Ti3ZrC2As2 (P3m1), on the lattice of Ti3TaC2As2 | DFT-PBEsol (remark: doubtful: the average over energy may be far from the value at the Fermi level itself, and can even change the other way) | N(E) within ~0.2 eV of E<sub>F</sub>: 0.595 states/eV per atom
MoCuPt (I4mm) | DFT-r2SCAN | ρ<sub>ph</sub>(300 K) in the ab plane: 15.18 μΩ·cm | ρ<sub>ph</sub>(300 K) along c: 19.24 μΩ·cm | electron-phonon coupling parameter: 0.356 | 300 K electron mean free path: 7.887 nm
CoGeIrTi (I-4m2, #119), -1% axial strain in the [001] direction | DFT-PBEsol (remark: without LO-TO splitting) | highest-frequency Γ mode without LO–TO splitting: 292 cm^-1
CuMoTi (P4/nmm, #129) | DFT-r2SCAN | ρ<sub>ph</sub>(300 K) in the ab plane: 11.01 μΩ·cm | ρ<sub>ph</sub>(300 K) along c: 20.43 μΩ·cm | electron-phonon coupling parameter: 0.262 | 300 K electron mean free path: 9.881 nm
F<sub>2</sub>KTl (R-3m, #166) | DFT-PBEsol | elastic Debye temperature θ<sub>D</sub>: 193.0 K
Mg<sub>4</sub>S<sub>3</sub>Te<sub>3</sub>Zn<sub>2</sub> (P1, #1) | DFT-PBEsol | mean atomic volume: 26 Å^3/atom
HfMgN<sub>2</sub> (I4<sub>1</sub>/amd, #141) | DFT-r2SCAN | a: 4.418 Å | lattice constant c: 9.143 Å | ρ<sub>calc</sub>: 8.589 g/cc | average distance from each atom to its closest neighbor: 2.197 Å
NO<sub>3</sub>Sr<sub>2</sub>Ta (Cmcm, #63), biaxially strained by -3.6% in the (010) plane | DFT-PBEsol (remark: without LO-TO splitting) | highest-frequency Γ mode without LO–TO splitting: 1006 cm^-1
In$_{2}$CuAsSe$_{2}$ (I$\bar{4}$m2), +3% isotropic strain within the (001) plane | PBEsol+SOC | mean atomic volume: 26 Å^3/atom
YZrSn (P4/nmm) | DFT-r2SCAN | mean atomic volume: 26 Å^3/atom
Na3TeF (Pm-3m), at 2 GPa | B1WC | computed E<sub>g</sub> (direct): 3.805 eV
FeSc (Pm-3m, #221) | DFT-PBEsol | mean atomic volume: 15 Å^3/atom